First-principles data

## amorphous In-Ga-Zn oxide (In:Ga:Zn = 1:2:1), O atom (bonded to 1 In and 2 Ga; 3.60 Å from the defect) at an O vacancy holding one H (charge -1; as H on metal; the missing O was bonded to 1 In, 1 Ga and 1 Zn; nearest metals In at 2.0 Å, Zn at 2.1 Å, Ga at 2.6 Å, Ga at 3.2 Å and Zn at 3.5 Å)
HSE06 on r²SCAN geometries results
remark: such values missed their lab check; a learned potential made the glass; metals trap two of the electrons, and in HSE06 such forms are almost never as stable as charge +1; includes a lasting rearrangement of the glass
quadrupole coupling C_Q of ¹⁷O: 5.88 MHz

## a-InGaZnO4 (cooling rate 270 K/ps), O atom (bonded to 1 In and 3 Zn at 1.93 to 2.16 Å), non-defective cell, melt-quench realization 1
r2SCAN results
remark: such values missed their lab check; a learned potential made the glass
quadrupole coupling C_Q of ¹⁷O: -1.07 MHz
field-gradient asymmetry η: 0.56

## amorphous In-Ga oxide (In:Ga = 3:1), O atom (bonded to 3 In; to 4 In without the defect; 3.02 Å from the defect) at an O vacancy (charge +2; the missing O was bonded to 4 In; nearest metals In at 2.3 Å, In at 2.3 Å, In at 2.5 Å, In at 3.0 Å and In at 3.2 Å)
LAK on r²SCAN geometries results
remark: such values missed their lab check; a learned potential made the glass; includes a lasting rearrangement of the glass
quadrupole coupling C_Q of ¹⁷O: 5.02 MHz

## amorphous 2:1:2 indium-gallium-zinc oxide, O atom (bonded to 1 In and 3 Zn at 1.96 to 2.21 Å), non-defective cell, melt-quench realization 4
r2SCAN results
remark: such values missed their lab check; a learned potential made the glass; the sign means little, as η is near 1
quadrupole coupling C_Q of ¹⁷O: -3.43 MHz
field-gradient asymmetry η: 0.92

## amorphous-phase Ga2O3, O atom (bonded to 3 Ga; 2.99 Å from the defect) at an O vacancy (charge +2; the missing O was bonded to 3 Ga; nearest metals Ga at 2.1 Å, Ga at 2.1 Å, Ga at 2.3 Å, Ga at 2.7 Å and Ga at 3.1 Å)
LAK on r²SCAN geometries results
remark: such values missed their lab check; a learned potential made the glass
quadrupole coupling C_Q of ¹⁷O: 3.94 MHz

## amorphous ternary oxide containing indium and gallium in a mole ratio of 1 to 1, O atom (bonded to 1 In and 2 Ga; to 3 Ga without the defect; 3.03 Å from the defect) at interstitial H (charge +1; as a hydroxyl; nearest metals Ga at 2.4 Å, In at 2.7 Å, In at 2.8 Å, Ga at 3.1 Å and Ga at 3.3 Å)
LAK on r²SCAN geometries results
remark: such values missed their lab check; a learned potential made the glass
quadrupole coupling C_Q of ¹⁷O: 3.11 MHz

## amorphous 4:1:1 indium-gallium-zinc oxide, O atom (bonded to 3 In and 1 Zn; 2.44 Å from the defect) at interstitial H (charge -1; as a hydroxyl; nearest metals In at 2.3 Å, Zn at 2.4 Å, In at 2.5 Å, Zn at 2.5 Å and In at 2.7 Å)
LAK on r²SCAN geometries results
remark: such values missed their lab check; a learned potential made the glass; it may ionize in a larger cell; metals trap two of the electrons, and in HSE06 such forms are almost never as stable as charge +1
quadrupole coupling C_Q of ¹⁷O: 1.68 MHz

## amorphous ternary oxide containing indium and zinc in a mole ratio of 2 to 1, O atom (bonded to 2 In and 1 Zn; 3.12 Å from the defect) at an O vacancy (charge +2; the missing O was bonded to 3 In; nearest metals In at 2.2 Å, In at 2.2 Å, In at 2.8 Å, In at 3.3 Å and In at 3.6 Å)
r2SCAN results
remark: such values missed their lab check; a learned potential made the glass; includes a lasting rearrangement of the glass
quadrupole coupling C_Q of ¹⁷O: 4.98 MHz
field-gradient asymmetry η: 0.46

## amorphous 10:1:1 indium-gallium-zinc oxide, O atom (bonded to 2 In and 1 Ga at 1.88 to 2.08 Å), non-defective cell, melt-quench realization 2
HSE06 on r²SCAN geometries results
remark: such values missed their lab check; a learned potential made the glass
quadrupole coupling C_Q of ¹⁷O: 2.51 MHz

## amorphous 4:2:3 indium-gallium-zinc oxide, O atom (bonded to 2 In and 2 Zn; 3.82 Å from the defect) at interstitial H (charge +1; as a hydroxyl; nearest metals Zn at 2.4 Å, Zn at 2.5 Å, Ga at 2.6 Å, In at 2.7 Å and In at 2.8 Å)
r2SCAN results
remark: such values missed their lab check; a learned potential made the glass
quadrupole coupling C_Q of ¹⁷O: 2.99 MHz
field-gradient asymmetry η: 0.42

## amorphous In-Ga-Zn oxide (In:Ga:Zn = 2:1:1), O atom (bonded to 3 In and 1 Zn; 3.47 Å from the defect) at interstitial H (charge +1; as a hydroxyl; nearest metals In at 2.6 Å, In at 2.8 Å, Ga at 2.8 Å, In at 2.9 Å and Ga at 3.1 Å)
r2SCAN results
remark: such values missed their lab check; a learned potential made the glass
quadrupole coupling C_Q of ¹⁷O: 3.39 MHz
field-gradient asymmetry η: 0.32

## amorphous In-Ga-Zn oxide (In:Ga:Zn = 3:1:2), O atom (bonded to 2 In and 1 Ga; 3.49 Å from the defect) at interstitial H (charge -1; as H on metal; nearest metals Ga at 1.7 Å, In at 1.9 Å, Zn at 2.2 Å, Ga at 3.0 Å and In at 3.4 Å)
r2SCAN results
remark: such values missed their lab check; a learned potential made the glass; the structure isn't a minimum in HSE06; usually not the lowest form at this charge
quadrupole coupling C_Q of ¹⁷O: 4.85 MHz
field-gradient asymmetry η: 0.15